crystal & case & theory & remark & ⁷¹Ga quadrupolar coupling constant C_Q [MHz] & electric-field-gradient (EFG) asymmetry η \\
\hline
a-InGaZnO$_4$ (low density, 4.75 g/cc) & Ga atom (bonded to 4 O; 3.50 Å from the defect) at interstitial H (charge -1; as H on metal; nearest metals Zn at 1.7 Å, In at 2.1 Å, Zn at 2.9 Å, In at 2.9 Å and Ga at 3.3 Å) & DFT-r2SCAN & such values missed their lab check; a learned potential made the glass; usually not the lowest form at this charge & 7.8 & 0.76 \\